(100)-oriented GeSiO<sub>4</sub> surface (space group Pmn2<sub>1</sub>), thickness t = 8.4 Å
functional: PBE+D3(BJ)
electron affinity: 5.7 eV

In<sub>2</sub>AlGaSe<sub>4</sub>, ultrathin sheet
functional: hybrid DFT (HSE06)
electron affinity: 3.5 eV

(010)-oriented Pb<sub>5</sub>SSe<sub>2</sub>Te<sub>2</sub> surface (space group R3m), thickness t = 8.8 Å
functional: HSE03
electron affinity: 3.6 eV

gamma-TeO2 (space group P212121), (010) surface, 7.7 Å film
functional: DFT-PBE
electron affinity: 2.8 eV

(100)-oriented MgGeO<sub>3</sub> surface (space group C2/m), thickness t = 5.3 Å
functional: DFT-PBEsol
electron affinity: 4.7 eV

Na2PtH6 (space group Fm-3m), (110) surface, 10.2 Å film
functional: DFT (LDA)
electron affinity: 2.9 eV

(100)-oriented KNa<sub>2</sub>AsO<sub>4</sub> surface (space group I-42m), thickness t = 14.3 Å
functional: r²SCAN+D3(BJ)-ATM
electron affinity: 2.6 eV

InGaSTe (space group Pmn21), (100) surface, 8.2 Å film
functional: DFT-PBEsol
electron affinity: 4.9 eV

diamond cubic Si (space group Fd-3m), (001) surface, 10.9 Å film, hydrogen-capped
functional: DFT (r2SCAN)
electron affinity: 3.8 eV

(100)-oriented SnSiGe<sub>2</sub> surface (space group C2/m), 6.8 Å thick hydrogen-passivated film
functional: DFT (LDA)
electron affinity: 4.3 eV

1T-SnSSe, ultrathin sheet, 3 layers thick
functional: vdW-DF2
remark: doubtful
electron affinity: 5.8 eV

Ta2O5 (space group Cmmm), (010) surface, 19.7 Å film
functional: RPBE
electron affinity: 4.4 eV
experimental value: Ta2O5 (phase not stated): electron affinity = 3.3 eV

(100)-oriented Al<sub>3</sub>P<sub>2</sub>As surface (space group Imm2), thickness t = 3.9 Å
functional: DFT-PBEsol
electron affinity: 3.8 eV

In2AlPSb2 (space group Cm), (010) surface, 6.6 Å film
functional: PBE+D3(BJ)
electron affinity: 4.6 eV

(110)-oriented cubic Li<sub>3</sub>Sb surface, thickness t = 9.3 Å
functional: DFT-PBE
electron affinity: 2.9 eV
experimental value: Li3Sb (hexagonal, P63/mmc): electron affinity = 2.9 eV (n-type)

PtS, thin (101)-oriented layer, around 9 Å in thickness
functional: DFT-PBEsol
electron affinity: 5.1 eV

BSb, substitutional germanium impurity at the boron site in a sheet, 1 out of 16
functional: DFT-PBE
electron affinity: 4.6 eV

MoSSe (space group P-3m1), ultrathin sheet, 1L nanosheet
functional: HSE06@PBE
remark: doubtful
electron affinity: 3.2 eV

HfPtSe<sub>3</sub>Te (space group Pm), ultrathin sheet, 2 layers thick
functional: r²SCAN+rVV10
remark: doubtful
electron affinity: 4.7 eV

GeBi<sub>2</sub>S<sub>2</sub>Te<sub>2</sub> (space group R3m), ultrathin sheet, 1L nanosheet
functional: DFT (LDA)
remark: doubtful
electron affinity: 5.3 eV

6R-PbI<sub>2</sub>, ultrathin sheet, 2 layers thick
functional: r²SCAN+D3(BJ)
electron affinity: 3.6 eV

GeAsSe (space group Pnna), ultrathin sheet, 3 layers thick
functional: PBEsol+D3(BJ)
electron affinity: 4.0 eV

(001)-oriented CoSbS surface (space group P2<sub>1</sub>3), thickness t = 5.8 Å
functional: DFT-PBE
electron affinity: 4.4 eV

tetrarooseveltite (BiAsO<sub>4</sub>), (001) face, thickness t = 8.7 Å
functional: PBE+D3
electron affinity: 4.3 eV

ScTlS2 (space group P63/mmc), (11-20) surface, 5.6 Å film
functional: DFT (LDA)
electron affinity: 3.5 eV

(100)-oriented beta-GaAlO<sub>3</sub> surface, thickness t = 17.7 Å
functional: PBE+D3(BJ)
electron affinity: 3.8 eV

orthorhombic MgSiN2 (space group Pna21), (100) surface, 5.3 Å film
functional: DFT-PBE
electron affinity: 2.5 eV

(110)-oriented TiSnS<sub>4</sub> surface (space group Imma), thickness t = 10.2 Å
functional: DFT (LDA)
electron affinity: 5.6 eV

(100)-oriented tetragonal WO<sub>3</sub> surface (space group P4/ncc), thickness t = 8.0 Å
functional: DFT-PBE
electron affinity: 6.7 eV
experimental value: WO3 (P21/c): electron affinity = 6.4 eV

SnSiC2 (space group P3m1), (11-20) surface, 8.4 Å film
functional: DFT-PBE
electron affinity: 4.5 eV

(11-20)-oriented MgZnO<sub>2</sub> surface (space group P3m1), thickness t = 8.2 Å
functional: HSE06@PBE
electron affinity: 3.3 eV

ScGaN2 (space group P3m1), (11-20) surface, 5.1 Å film
functional: DFT-PBE
electron affinity: 2.9 eV